Formula, System, Functional, Remark, Shift of the vacuum level by the adsorbate (relative to the adsorbate-free surface) [eV]
"silanol-terminated SiO2 (α-cristobalite, (101) face) with 4.9 single ≡Si–OH sites per nm²", "adsorbed product of the step O-V(NMe2)3* + H2O → O-V(NMe2)2(OH)* + HNMe2 (earlier: V(NMe2)4 binds at O-H and loses NMe2 as HNMe2), θ = 0.61 nm⁻²", r²SCAN on r²SCAN+rVV10 geometries, the product may have lower forms, -0.92
"fluorinated monoclinic HfO2(-111), with 18.3 F per nm²", "intact adsorbed EtCOOH, coverage 0.76 per nm²", r²SCAN on r²SCAN+rVV10 geometries, "the surface is metastable, as it has a lower form; a bond of the surface opens", -0.79